the reaction Ru(EtCp)(dmpd)* → Ru(CH3C(CH)CHC(CH2)CH3)(EtCp)* + H* on Ru(10-15) precovered with 11.8 H per nm², 1.69 nm² cell, dmpd: 2,4-dimethylpentadienyl | harmonic transition-state theory on RPBE//rev-vdW-DF2 (remark: may be too fast, as any rise to the separated fragments isn't counted; the reactant is unbound in this method, so this means little) | log10 kf(200 °C) in s⁻¹ 13.0 | log10 kf(300 °C) in s⁻¹ 13.1 | log10 kf(400 °C) in s⁻¹ 13.1
bond scission in Co(CO)₃(NO)* to give Co(CO)₂(NO)* and CO* on Si-terminated CoSi₂(111) with a pre-existing Cl adlayer of 8.1 atoms per nm², lateral cell area: 1.12 nm² | harmonic transition-state theory on RPBE//rev-vdW-DF2 (remark: the surface itself rearranges; may be too fast, as any rise to the separated fragments isn't counted; the reactant is unbound in this method, so this means little) | log10 kf(200 °C) in s⁻¹ -3.3 | log10 kf(300 °C) in s⁻¹ -0.2 | log10 kf(400 °C) in s⁻¹ 2.0
Pt(CH₂CHCH₂)₂* + O* → Pt(CH₂CHCH₂)(CH₂CHCH)* + OH* on Pt(111) | harmonic transition-state theory on r²SCAN+rVV10//rev-vdW-DF2 (remark: the same calculation in rev-vdW-DF2 missed its lab check on barriers) | log10 of the forward reaction rate per site in s⁻¹ at unit coverages and 200 °C -0.8 | log10 of the forward reaction rate per site in s⁻¹ at unit coverages and 300 °C 1.8 | log10 of the forward reaction rate per site in s⁻¹ at unit coverages and 400 °C 3.6 | common logarithm of the rate constant of the back reaction in s⁻¹ per site, at 300 °C and unit coverages 0.8
Al(CH₃)F* → AlF* + CH₃* on Rh(100) | harmonic transition-state theory on rev-vdW-DF2 (remark: this method missed its lab check on barriers; no saddle was found on the path) | log10 kf(200 °C) in s⁻¹ 12.9 | log10 kf(300 °C) in s⁻¹ 13.0 | log10 kf(400 °C) in s⁻¹ 13.1 | common logarithm of the rate constant of the back reaction in s⁻¹ per site, at 300 °C and unit coverages 8.0
the reaction Ir(acac)3* + H* → Ir(acac)2* + Hacac* on Ir(211) precovered with 5.5 H per nm², 1.82 nm² cell, Hacac: acetylacetone (enol), acac: acetylacetonate | harmonic transition-state theory on r²SCAN+rVV10//rev-vdW-DF2 (remark: the same calculation in rev-vdW-DF2 missed its lab check on clean surfaces' barriers; the barrier may be too high, as the path starts above the reactants' lowest state; the path may rise further; only an estimate, as no saddle converged; may be too fast, as any rise to the separated fragments isn't counted) | log10 of the forward reaction rate per site in s⁻¹ at unit coverages and 200 °C -11.9 | log10 of the forward reaction rate per site in s⁻¹ at unit coverages and 300 °C -7.8 | log10 of the forward reaction rate per site in s⁻¹ at unit coverages and 400 °C -4.9
surface reaction (CH₃)₃CNH₂(ads) → (CH₃)₃CNH(ads) + H(ads) on Mo(110) precovered with 2.3 ethylcyclopentadienyl groups per nm², lateral cell area: 1.75 nm² | harmonic transition-state theory on rev-vdW-DF2 (remark: this method missed its lab check on clean surfaces' barriers; may be too fast, as any rise to the separated fragments isn't counted) | log10 kf(200 °C) in s⁻¹ 6.5 | log10 kf(300 °C) in s⁻¹ 7.5 | log10 kf(400 °C) in s⁻¹ 8.3
dissociation of adsorbed CH₃CCHC to adsorbed CH₂CCHC and H on Sc/Si-terminated ScSi(010) (unit cell with c < a < b) | harmonic transition-state theory on RPBE//rev-vdW-DF2 | log10 kf(200 °C) in s⁻¹ 0.1 | log10 kf(300 °C) in s⁻¹ 2.3 | log10 kf(400 °C) in s⁻¹ 3.8 | common logarithm of the rate constant of the back reaction in s⁻¹ per site, at 300 °C and unit coverages 6.1
dissociation of adsorbed SiBr₃N(CH₃)₂ into SiBr₂N(CH₃)₂* and Br* on Si-terminated Mo₅Si₃(110) | harmonic transition-state theory on rev-vdW-DF2 (remark: this method missed its lab check on barriers) | log10 kf(200 °C) in s⁻¹ 9.2 | log10 kf(300 °C) in s⁻¹ 9.7 | log10 kf(400 °C) in s⁻¹ 10.1 | common logarithm of the rate constant of the back reaction in s⁻¹ per site, at 300 °C and unit coverages -5.5 | log10 of the probability of reaction per surface impingement from the gas at 300 °C -3.1
the reaction TiF4* + Si* → TiF3* + SiF* on Si/Ti-terminated Ti5Si3(0001) | harmonic transition-state theory on r²SCAN+rVV10//rev-vdW-DF2 (remark: the same calculation in rev-vdW-DF2 missed its lab check on barriers; run without spin, with rev-vdW-DF2's change with spin added; the program warned about an electronic state; a lower path, on which other bonds change too, may exist) | log10 of the forward reaction rate per site in s⁻¹ at unit coverages and 200 °C -3.4 | log10 of the forward reaction rate per site in s⁻¹ at unit coverages and 300 °C -0.6 | log10 of the forward reaction rate per site in s⁻¹ at unit coverages and 400 °C 1.4 | common logarithm of the rate constant of the back reaction in s⁻¹ per site, at 300 °C and unit coverages -0.9
cleavage of the ring–SiH bond in cyclo[CH(SiH)CHCHCHCH]*, giving (Cp)* and SiH*, on the (110) face of the tetragonal phase of MoSi₂ terminated by Mo/Si | harmonic transition-state theory on optB88-vdW//rev-vdW-DF2 (remark: the same calculation in rev-vdW-DF2 missed its lab check on barriers) | log10 kf(200 °C) in s⁻¹ 6.7 | log10 kf(300 °C) in s⁻¹ 8.0 | log10 kf(400 °C) in s⁻¹ 8.9 | common logarithm of the rate constant of the back reaction in s⁻¹ per site, at 300 °C and unit coverages 8.0
the reaction SiH3N(CH3)2* → SiH2N(CH3)2* + H* on Si-terminated C54-TiSi2(111) precovered with 5.9 I per nm², 1.36 nm² cell | harmonic transition-state theory on optB88-vdW//rev-vdW-DF2 (remark: the same calculation in rev-vdW-DF2 missed its lab check on clean surfaces' barriers; an adsorbed state may be short-lived; the layer has a lower arrangement that the search missed; the saddle has no imaginary mode on a rigid slab; the surface itself rearranges; may be too fast, as any rise to the separated fragments isn't counted) | log10 kf(200 °C) in s⁻¹ -1.3 | log10 kf(300 °C) in s⁻¹ 0.6 | log10 kf(400 °C) in s⁻¹ 1.9
the reaction Hf(cyclo[C(CH2)CHCHCHCH])* → Hf* + cyclo[C(CH2)CHCHCHCH]* on Si-terminated HfSi(210) (axes b < c < a) | harmonic transition-state theory on rev-vdW-DF2 (remark: this method missed its lab check on barriers) | log10 kf(200 °C) in s⁻¹ -16.0 | log10 kf(300 °C) in s⁻¹ -11.0 | log10 kf(400 °C) in s⁻¹ -7.4 | common logarithm of the rate constant of the back reaction in s⁻¹ per site, at 300 °C and unit coverages 4.6